Simulation summary

DFT-PBEsol gives 4H-germanium carbide (P6₃mc) (-1.5% axial strain in the [0001] direction) a hole mass (harmonic mean over directions) of 0.414 m_e, an energy relative to the unstrained cell of 3.978 meV/atom and a uniaxial stress, positive in tension of -6.950 GPa.
DFT-PBEsol predicts that M'-lutetium tantalate (P2/c) ((100)-plane biaxial strain: +2%, cell clamped out of plane) has a hole mass (harmonic mean over directions) of 1.366 m_e, an energy relative to the unstrained cell of 8.041 meV/atom and a mean in-plane stress, positive in tension of 5.338 GPa.
DFT-PBEsol gives Sr₃GeO (Pnma) (biaxial ε∥ = +1.5%, (001) plane) a hole mass (harmonic mean over directions) of 0.170 m_e, an energy relative to the unstrained cell of 3.002 meV/atom and a mean in-plane stress, positive in tension of 1.301 GPa.
DFT-PBEsol predicts that Bi₂SrO₆ (P3̄1m) (at 5 GPa) has a hole mass (harmonic mean over directions) of 3.274 m_e.
DFT-r2SCAN predicts that Hf₄Y₃LaO₁₄ (R3̄m) (biaxial ε∥ = -1.5%, (0001) plane) (remark: doubtful) has a hole mass (harmonic mean over directions) of 0.778 m_e.
DFT-PBEsol predicts that W₂SrSe₆ (C2/m) has a hole mass (harmonic mean over directions) of 0.289 m_e and a median energy of the optical transitions of 1.618 eV.
DFT (LDA) predicts that cubic aluminum nitride (F4̄3m) (+3% shear, axes [110] and [001]) has a hole mass (harmonic mean over directions) of 0.704 m_e, an energy relative to the unstrained cell of 5.426 meV/atom and a shear stress of 5.673 GPa.
PBEsol+D3(BJ) predicts that BaBiAsO6 (P312) (remark: doubtful) has a hole mass (harmonic mean over directions) of 2.910 m_e.
EV93 gives LiLuNiSn (F-43m) a hole mass (harmonic mean over directions) of 0.270 m_e.
optB88-vdW gives ZnAuAgSiS₄ (I4̄) (biaxial ε∥ = +2%, (001) plane) (remark: doubtful) a hole mass (harmonic mean over directions) of 0.986 m_e.
mTASK gives AgYSSe (P2₁) (at 4 GPa) a hole mass (harmonic mean over directions) of 0.541 m_e.
DFT-r2SCAN predicts that Na₂CsP (Pmmn) has a hole mass (harmonic mean over directions) of 1.281 m_e.
DFT-PBEsol predicts that PuRbCO₅ (P6₃/mmc) (remark: doubtful) has a hole mass (harmonic mean over directions) of 9.291 m_e.
PBEsol+D3(BJ) predicts that K₂CaSe₂ (P3̄m1) ((101̄0)-plane biaxial strain: +1.6%, cell clamped out of plane) (remark: doubtful) has a hole mass (harmonic mean over directions) of 2.230 m_e.
DFT-PBEsol predicts that MnBeS₂ (I4̄2d) (at 3 GPa) has a hole mass (harmonic mean over directions) of 1.253 m_e, a largest spin moment on one atom of 3.838 μB and a median energy of the optical transitions of 4.764 eV.
DFT-r2SCAN gives NaGaS2 (I-42d) a hole mass (harmonic mean over directions) of 0.685 m_e.